DFT results

formula, system, functional, remark, NQCC C_Q for ¹⁷O [MHz]
amorphous InGaZnO4 (a-InGaZnO4), "O atom (bonded to 1 Ga and 3 Zn; 2.84 Å from the defect) at interstitial H (charge -1; as H on metal; nearest metals Ga at 1.6 Å, Zn at 1.8 Å, Zn at 2.9 Å, Zn at 3.2 Å and Zn at 3.3 Å)", LAK on r2SCAN geometries, such values missed their lab check; a learned potential made the glass; the structure isn't a minimum in HSE06; usually not the lowest form at this charge, -3.14